First-principles data

polar orthorhombic Hf₀.₅Zr₀.₅O₂ (space group 29) with cation-site Y at 6.25% and compensating O vacancies on 1.56% of the O sublattice ((001) film, biaxial strain ε = +3%, one quasi-random cation arrangement in a Hf₁₅Zr₁₅Y₂O₆₃ cell) was studied in r2SCAN+rVV10 (remark: not checked against measurements), where its mean static k value at fixed strain equals 26.9, its εzz^S (static, z along the film normal) equals 28.3, its average ion-clamped dielectric constant ε∞ equals 4.79, its static relative permittivity εr along the long axis a at constant strain equals 21.3, its static dielectric tensor component ε22 at constant strain equals 31.0 and its static dielectric tensor component ε33 at fixed strain, with 3 along the polar axis c equals 28.3.